Computed values

We ran r2SCAN+rVV10 on the (010) facet of BaSrMgAsP (Cmc21) (terminated by Ba over P) and found that its outer atoms move out from slab middle (Ba) is -0.26 Å.
We ran r2SCAN on the (0001) facet of CoNb4S8 (P63/mmc) (terminated by half a layer of Co over 4 S) and found that its outer atoms move out from slab middle (Co) is -0.33 Å.
We ran r2SCAN on the (112) facet of SrGa4 (I4/mmm) (terminated by Ga over SrGa2) and found that its outer atoms move out from slab middle (Ga) is -0.13 Å.
We ran r2SCAN on the (10-1) surface of BiMgVO5 (P21/c) (ending in half a plane of O over half a plane of O, O, BiMg, O, V, 2 O, V, O, BiMg, O, 2 O, 2 O and O) and found that its outer atoms move out from slab middle (O) is 0.08 Å.
We ran r2SCAN on the (106) facet of Ti8PdZn3 (P4/mmm) (terminated by Ti8PdZn3 over Ti8PdZn3) and found that its outer atoms move out from slab middle (Zn) is 0.00 Å and its outer atoms move out from slab middle (Pd) is -0.20 Å.
When the (110) surface of CoSO4 (Cmcm) (ending in half a plane of Co over O) is calculated with r2SCAN+U, the outer atoms move out from slab middle (Co) is -0.97 Å.
We ran r2SCAN+rVV10 on the (110) facet of phosphorus heptabromide (PBr7) (Pnma) (terminated by half a layer of Br over half a layer of Br, Br, Br, half a layer of Br, half a layer of Br and P) and found that its outer atoms move out from slab middle (Br) is -0.15 Å.
When the (10-10) facet of UPdSb (P63/mmc) (terminated by half a layer of U over PdSb) is calculated with r2SCAN, the outer atoms move out from slab middle (U) is -0.65 Å.
When the (011) facet of wolframite-type scandium tantalate (terminated by O over Sc) is calculated with r2SCAN, the outer atoms move out from slab middle (O) is -0.06 Å.
We ran r2SCAN on the (110) facet of fluorite-type PtGa2 (terminated by PtGa2 over PtGa2) and found that its outer atoms move out from slab middle (Pt) is -0.09 Å and its outer atoms move out from slab middle (Ga) is -0.03 Å.
When the (100) facet of NdNi4Cd (F-43m) (terminated by half a layer of Cd over 2 Ni) is calculated with r2SCAN, the outer atoms move out from slab middle (Cd) is -0.11 Å.
We ran r2SCAN on the (001) facet of α-zirconium oxyphosphate (terminated by ZrO3 over OP) and found that its outer atoms move out from slab middle (Zr) is -0.31 Å.
We ran r2SCAN+rVV10 on the (110) facet of In2TeS4 (I4/m) (terminated by half a layer of Te over S) and found that its outer atoms move out from slab middle (Te) is -0.33 Å.
We ran r2SCAN on the (001) facet of CuCo(PO4)2 (P21/m) (terminated by O over P) (remark: The electron affinity lies outside the usual range, so it may be wrong) and found that its outer atoms move out from slab middle (O) is 0.08 Å.
We ran r2SCAN on the (110) surface of Sc3InO (Pm-3m) (ending in half a plane of Sc over ScInO) and found that its outer atoms move out from slab middle (Sc) is -0.08 Å.
We ran r2SCAN on the (100) facet of LaCo4B4 (P42/n) (terminated by half a layer of La over Co) and found that its outer atoms move out from slab middle (La) is -0.10 Å.